Calculated properties

We ran HSE06 on Sr₃SeTe₂ (P3̄m1) and found that its theoretical electronic band gap is 2.52 eV.
When As3P (P-1) is calculated with HSE06+D3(BJ), the theoretical electronic band gap is 0.00 eV.
We ran TASK on TiAg₃F₇ (R3m) and found that its theoretical electronic band gap is 2.70 eV.
When In2GaAlO6 (P-6m2) (+0.8% biaxial strain in the (0001) plane) is calculated with LDA, the theoretical electronic band gap is 1.70 eV.